According to r2SCAN+rVV10, a vacuum-separated Hf$_{0.5}$Zr$_{0.5}$O$_{2}$ (101) slab containing 16 cation planes and constructed from the non-centrosymmetric orthorhombic structure (space group Pca2_1) (polar axis c, Hf and Zr in alternate planes, bare) (remark: not checked against measurements; it may have no barrier to the lower form; only metastable; the k-mesh can miss a band edge) has a χ (bulk CBM, P⁺ surface) of -0.13 eV and a bulk-based EA of the negatively polarized surface of 3.87 eV. According to HSE06 on r2SCAN geometries, an In atom (bonded to 5 O; 3.74 Å from the defect) at an O vacancy (charge +2; the missing O was bonded to 4 In; nearest metals In at 2.2 Å, In at 2.3 Å, In at 2.3 Å, In at 2.5 Å and In at 3.6 Å) in a-InGaO (In:Ga = 2:1) (remark: such values missed their lab check, which had only other elements; a learned potential made the glass) has a ¹¹⁵In C_Q of 135 MHz. According to r2SCAN+rVV10 with HSE06 band edges, an interstitial Ru atom in orthorhombic GeAsSe in Pnna (remark: a lower state may be missing) has a structural relaxation energy after a defect of charge +1 captures an electron of 0.30 eV, an avg. phonon energy (e⁻ capture at q = +1) of 16 meV, a classical barrier for nonradiative electron capture in the +1 charge state of 1.00 eV and a photoluminescence linewidth at room temperature for recombination of a conduction-band electron with the defect in charge state +1 of 0.30 eV. At the PBEsol ΔSCF on r2SCAN+rVV10 geometries level, an N atom (bonded to 2 C and Ta; accepting an H bond from O; one of 2 alike) of intact adsorbed Ta(NMe2)5 on amorphous InGaZnO$_{4}$ surface at a coverage of 6.9 OH per nm² (coverage 0.86 per nm²) (remark: not checked against measurements; one small patch, and a learned potential made the glass; the surface is metastable, as it has a lower form; at best metastable, as a reacted form is lower) shows a ΔBE(N 1s) referenced to N with 2 C neighbors and one Ta neighbor in gaseous Ta(NMe2)5, 5-atom average of -0.09 eV. According to r2SCAN+rVV10//rev-vdW-DF2, the reaction Ru(cymene)(tmm)* → Ru(CH2C(CH)CH2)(cymene)* + H* on Ru(0001) precovered with 3.8 NH per nm² (1.59 nm² cell, cymene: p-cymene, tmm: trimethylenemethane) (remark: the same calculation in rev-vdW-DF2 missed its lab check on clean surfaces' barriers) has an activation energy from the adsorbed reactant of 0.64 eV. According to r²SCAN, an O atom (bonded to 3 Ga; to 4 Ga without the defect; 3.03 Å from the defect) at an O vacancy (charge +2; the missing O was bonded to 3 Ga; nearest metals Ga at 2.1 Å, Ga at 2.5 Å, Ga at 2.8 Å, Ga at 3.1 Å and Ga at 3.2 Å) in amorphous In-Ga oxide (In:Ga = 1:5) (remark: such values missed their lab check; a learned potential made the glass) has a ¹⁷O QCC (C_Q) of 3.86 MHz and a η$_{Q}$ of 0.58. According to harmonic transition-state theory on r2SCAN+rVV10//rev-vdW-DF2, the reaction Pt(CH3)3(Cp)* + O* → Pt(cyclo[CCHCHCHCH])(CH3)3* + OH* on Pt(111) (remark: the same calculation in rev-vdW-DF2 missed its lab check on barriers) has a common logarithm of the rate constant of the forward reaction in s⁻¹ per site, at 200 °C and unit coverages of 2.4, a common logarithm of the rate constant of the forward reaction in s⁻¹ per site, at 300 °C and unit coverages of 4.3 and a common logarithm of the rate constant of the forward reaction in s⁻¹ per site, at 400 °C and unit coverages of 5.6. According to LDA on r2SCAN+rVV10 geometries, N impurity replacing O at the 180° DW on (010) in the polar o-phase (Pca2_1) of HfO$_{2}$ (with the tetragonal pattern kept and the polar layers in register, at +1% biaxial strain across the polar axis, charge -1, defect at (0.25, 0.75, 0.25) of the non-polar parent's cell, 3-fold O site, one defect per 53 Å² of wall) (remark: not checked against measurements; uncorrected for its images' field, which can attract the wall) has an E$_{b}$ to the domain wall (positive if attractive) of 0.096 eV and an absolute energy difference between the two domains of 0.002 eV. According to HSE, Te on O's site in bixbyite In2O3 in Ia-3 (net spin 0 μB at charge +6 and 1 μB at charge +5, in a metastable form at charge +6) (remark: it has rearranged away from the named sites; a lower state was found; one charge is never the lowest (negative U); an unsure charge correction; one vibration describes it poorly; the host also self-traps holes; from an extrapolated curve; such barriers missed their lab check, and real ones can be far lower) has an activation barrier for capture of a hole at charge +5, Marcus model of 0.02 eV. According to HSE, near-interface O interstitial in HfO$_{2}$/Si(001) (0.7 Å into the Si from interface 1, the upper (001) face of Si against HfO2, bonded to 2 Si at charge 0, bonded to 1 Hf + 2 Si at charge -2, Fermi level at the VBM of Si, against O2 molecules) (remark: one site in one model; not converged with the cell's size; not checked against measurements) has an E$_{form}$(q = -1) of -1.48 eV. At the HSE level, an oxygen–silicon divacancy in tetragonal ZrSiO$_{4}$ in I4$_{1}$/amd (charge -1, spin 1/2, about C1 symmetry, nucleus: O with 1 Si at 1.62 Å and 2 Zr at 2.27 to 2.28 Å, 2.23 Å from the atom with the most spin) (remark: this charge is never the stable one) shows a ¹⁷O A-tensor eigenvalue of smallest magnitude of -61.3 MHz, an intermediate-magnitude principal value of the ¹⁷O hyperfine tensor of -61.5 MHz, a ¹⁷O principal hyperfine coupling constant (largest in magnitude) of -102 MHz and a core contribution to the ¹⁷O Fermi contact term of 9.90 MHz. At the r²SCAN level, an O atom (bonded to 4 In; 2.75 Å from the defect) at interstitial H (charge +1; as a hydroxyl; nearest metals In at 2.5 Å, In at 2.6 Å, In at 2.7 Å, In at 2.8 Å and Zn at 2.9 Å) in amorphous In-Zn oxide (In:Zn = 5:1) (remark: not checked against measurements; a learned potential made the glass; without the cell's charged background, about 0.2 eV higher per unit of positive charge; with the core hole its sign may differ) shows an initial-state oxygen 1s core-electron binding energy minus its mean value in the film without defects of 0.39 eV and a change in the atom's initial-state O 1s binding energy on introducing the defect of 0.22 eV. At the PBE0-D3(BJ)/SMD//B3LYP-D4 level, the aqueous cleavage of the Ta-O bond of TaO(OH)2-OTaO(OH)2 (a cluster model of Ta2O5) by H3PO4 (1 further explicit water, etchant at 1 mol/L, a path on which the metal first binds the new group) (remark: this method missed its lab check; in ωB97M-V/SMD it lies below a neighboring minimum, so is no barrier from that side; includes the metal's uptake of water; the metal may hold too few waters; forms with a further bridge, which can be much lower, were left out) shows a first transition-state free energy referenced to the reactants at infinite separation (tantalum–oxygen bond formation, 25 °C) of -39.2 kJ mol⁻¹. At the r2SCAN+rVV10 level, the band of the scissor of NH2 bonded to Si (4 modes per cell) at the reacting site before the step N-H* + HfCl4 → N-HfCl3* + HCl on β-phase Si$_{3}$N$_{4}$ (0001) surface with areal densities of 6.0 NH$_{2}$/nm² and 6.0 NH/nm² (1.5 nm² cell) (remark: not checked against measurements) shows an infrared intensity I$_{⊥}$ (per cell, field perpendicular to the surface plane) of 130 km/mol. According to LAK ΔSCF on r2SCAN geometries, a random atom in In-Ga-Zn oxide (amorphous, 3:2:1 metal atomic ratio) (defect-free) (remark: not checked against measurements; a learned potential made the glass) has a mean shift in Ga 2p core-electron binding energy (ΔCEBE) across 16 sites, measured from the gallium average in the defect-free film of 0.05 eV, a Ga 2p core-level shift (CLS) from the mean Ga 2p BE of the defect-free film, minimum across 16 sites of -0.24 eV, a ΔBE(Ga 2p) relative to the Ga mean in the defect-free film (max of 16 sites) of 0.79 eV, a Ga 2p ΔBE spread (1σ over 16 sites) of 0.24 eV, an average Ga 2p chemical shift for gallium bonded to 4 O (13 sites, relative to the mean gallium binding energy in the defect-free film) of 0.07 eV and an average Ga 2p chemical shift for gallium bonded to 5 O (3 sites, relative to the mean gallium binding energy in the defect-free film) of -0.04 eV. At the HSE06 (partly with r2SCAN force constants) + T-matrix level, Se on C's site in 3C-SiC in F-43m (charge +1, 1 unpaired electron) (remark: not checked against measurements; the defect's scattering is probably a little low; a charged defect's resonance can depend on the cell's size; leaves out scattering by the defect's spin or reorientation) shows a frequency of the lowest phonon-scattering resonance, sharp or broad, determined from scattering phase shifts of 5.3 THz. At the r²SCAN level, O on Sb's site in zinc-blende GaSb in F-43m (charge +1, C3v symmetry, local vibrational mode: the 2nd highest of 3) shows a KE(defect O)/KE(mode) of 0.66, a largest single-atom fractional contribution to the mode kinetic energy among the 3 Ga neighbors 2.03 Å away from the O of the defect of 0.10, a fraction of the mode's kinetic energy on a Ga atom 2.03 Å from the defect's O atom (2nd largest fraction among 3 such atoms) of 0.10, a fraction of the mode's kinetic energy on a Ga atom 2.03 Å from the defect's O atom (3rd largest fraction among 3 such atoms) of 0.10 and a tilt of the defect O atom's oscillation direction away from ⟨111⟩ of 0 deg. At the r2SCAN + harmonic transition-state theory level, a near-interface Si dangling bond with two Si and one Ge back-bonds in the HfO$_{2}$/SiO$_{2}$/Si-strained Si$_{0.5}$Ge$_{0.5}$(001) stack (0.5 Å into the Si0.5Ge0.5 from interface 1, the upper (001) face of Si0.5Ge0.5 against SiO2, total charge +1, reaction: Si-H → bare Si + H in a nearby bond) (remark: one path at one site in one model; a carrier stays in the bands, so the reacting atoms have another charge; only H's modes are counted; no tunnelling; the same calculation in HSE06 missed its lab check) shows a k$_{H}$/k$_{D}$ for the forward reaction at 125 °C of 2.0 and a k$_{H}$/k$_{D}$ for the forward reaction at 400 °C of 1.7. At the r2SCAN+rVV10 level, the removal of one surface atom as AlF3(g) on rearranged form of fluorinated α-Al2O3(1-102), with terminal F and bridging F, after adsorbing 4.9 HF per nm² (1.22 nm² cell) (remark: not checked against measurements; a rebuilt layer, which a real surface needn't reach; an upper bound) shows an E$_{removal}$ (easiest site found, any ligands from the surface) of 3.37 eV. At the binary-encounter-Bethe (BEB) theory on G0W0 levels//ωB97X-D3(BJ) level, gaseous Al(allyl)3 (name: tris(allyl)aluminium) (remark: not checked against measurements) shows an electron energy E$_{max}$ at peak ionization cross section of 68 eV. According to r2SCAN+rVV10 on rescaled r2SCAN geometries, P trapped at a vacancy of Si in CoSi2 in Fm-3m (P next to 4 Co and 6 Si, including the vacancy's formation, P taken from P2 gas, removed Si referred to the pure element) (remark: not checked against measurements) has a heat of solution without zero-point correction of -1.13 eV and a ZPE-corrected solution energy (ZPE from r2SCAN) of -1.09 eV. At the HSE06 ΔSCF on r2SCAN+rVV10 geometries level, a C atom (bonded to 3 H and Si; one of 6 alike) of intact adsorbed SiMe3(NHSiMe3) on bare (10$\bar{1}$0) face of AlN (coverage 0.59 per nm²) (remark: its lab check passed, but had no case like this; at best metastable, as a reacted form is lower) shows a C 1s core-level binding energy (CLBE, from the surface's pre-adsorption vacuum level, aligned to one measured peak) of 290.15 eV. According to PBE0-D3(BJ)/SMD//B3LYP-D4, hydrolysis of the Si–N bond in the SiBN cluster model SiF$_{3}$-NHBH$_{2}$ by H2O in aqueous solution (3 further explicit waters, in pure water, associative path) (remark: this method missed its lab check; in ωB97M-V/SMD it lies below a neighboring minimum, so is no barrier from that side) has a Gibbs energy ΔG of the Si–N bond-breaking transition state TS3 at 25 °C referenced to infinitely separated reactants of 16.3 kJ mol⁻¹. At the ωB97X-D3(BJ) level, the product complex of the gas-phase ligand exchange VCl4 + AlH(CH3)2 → VHCl3 + Al(CH3)2Cl (doublet) shows a molar entropy at 298 K and 1 bar referenced to the isolated reactants of -161.2 J/(mol K), a chlorine–aluminum interatomic distance for the additional bond joining the reactants of 2.31 Å, a Cl-Al Mayer bond order (extra bond between the reactants) of 0.57, a Σq_Hirshfeld (atoms of reactant 1) of -0.06 e and an integrated spin density on the atoms of reactant 1 of 1.06. At the r²SCAN level, a freestanding [100]-oriented nanowire, 0.6 nm in diameter, of cubic AlSc in Pm$\bar{3}$m (5 atoms per repeat, as Al3Sc2) (remark: not checked against measurements; magnetic here, unlike the bulk, perhaps spuriously) shows a formation energy per atom relative to the bulk compound at 0 K (chemical potential of excess atoms taken from aluminum metal) of 1.250 eV/atom and a 0 K surface excess energy per nominal area with a metallic Al reservoir for off-stoichiometric atoms of 1.57 J/m^2. According to DD-r2SCAN, a Bi atom occupying a Hf lattice site in zircon-type HfSiO$_{4}$ (net spin 1 μB at charge 0 and 0 μB at charge -1) (remark: such values missed their lab check) has a vertical PL energy, conduction band electron captured by the defect at q = 0 of 4.81 eV, a vertical electron photoionization energy of the defect in charge state -1 of 6.84 eV, a vertical PL energy, valence band hole captured by the defect at q = -1 of 1.75 eV and a vertical excitation energy from the VBM to the defect level, initial charge state 0 of 3.77 eV. According to one-shot HSE06 on r2SCAN+rVV10 orbitals and geometries, a freestanding ZrO$_{2}$ membrane with (101) faces and 6 cation layers, derived from the tetragonal P42/nmc polymorph (indexed on a 3.6 × 3.6 × 5.2 Å cell, bare, doped with 1 Ce for Zr per 45 Å² cell, dopants in the outermost cation layer) (remark: not checked against measurements) has a solution energy per Ce, taking up fluorite CeO$_{2}$ and giving off monoclinic ZrO$_{2}$ of -0.656 eV per Ce. According to HSE06 on r2SCAN geometries, an O atom (bonded to 2 In and 2 Ga; 2.82 Å from the defect) at an O vacancy (charge 0; the missing O was bonded to 2 In and 2 Ga; nearest metals Ga at 1.6 Å, In at 1.8 Å, In at 2.5 Å, Ga at 2.8 Å and Zn at 2.9 Å) in amorphous In-Ga-Zn oxide (In:Ga:Zn = 2:3:1) (remark: such values missed their lab check; a learned potential made the glass) has a ¹⁷O QCC (C_Q) of -3.01 MHz. According to HSE06 on r2SCAN geometries, an In atom (bonded to 6 O; to 5 O without the defect; 2.91 Å from the defect) at interstitial H (charge -1; as a hydroxyl; nearest metals Ga at 2.3 Å, Ga at 2.6 Å, In at 2.6 Å, Ga at 2.7 Å and In at 2.7 Å) in a-InGaO (In:Ga = 1:1) (remark: such values missed their lab check, which had only other elements; a learned potential made the glass; metals trap two of the electrons, and in HSE06 such forms are almost never as stable as charge +1; includes a lasting rearrangement of the glass; the sign means little, as η is near 1) has a ¹¹⁵In C_Q of -208 MHz. According to HSE06 ΔSCF on r2SCAN+rVV10 geometries, a surface Ti atom (bonded to 4 O, and to O of the adsorbate; 1.5 Å below the adsorbate-free surface's top heavy atom) beside the adsorbed product of the step OH* + EtOH → OEt* + H2O on hydroxylated anatase TiO$_{2}$(001) slab with 4.7 terminally bound OH per nm² of surface (coverage 0.78 per nm²) (remark: the real surface's full reconstruction is left out; its calibration, in a metal, may not carry over; the product may have lower forms; less sure for a transition metal in a compound) has a Ti 2p3/2 core-level binding energy (CLBE, from the surface's pre-adsorption vacuum level, aligned to one measured peak) of 463.41 eV. At the binary-encounter-Bethe (BEB) theory on Hartree-Fock orbitals with an ωB97M-V threshold level, gaseous SiCl3(iPr-amd) (name: trichloro(N,N'-diisopropylacetamidinato)silane) (remark: not checked against measurements) shows a total ionisation cross section σ$_{ion}$ for 70 eV electrons of 34.7 Å², a total ionisation cross section σ$_{ion}$ for 100 eV electrons of 33.9 Å², a total ionisation cross section σ$_{ion}$ for 200 eV electrons of 26.9 Å², a total ionisation cross section σ$_{ion}$ for 500 eV electrons of 15.7 Å² and a total ionisation cross section σ$_{ion}$ for 1000 eV electrons of 9.50 Å². At the rev-vdW-DF2 level, an ordered monolayer of the alcohol C12H26O (R-OH → RO* + ½ H2, R = dodecyl) on bare Au(111) surface (remark: not checked against measurements; without the herringbone reconstruction; a small difference, which magnifies errors) shows a grafting energy per additional molecule between grafting densities of 3.92 and 4.58 nm⁻² (negative = favourable) of -0.4 eV and a grafting energy per additional molecule between grafting densities of 4.58 and 5.49 nm⁻² (negative = favourable) of 0.0 eV.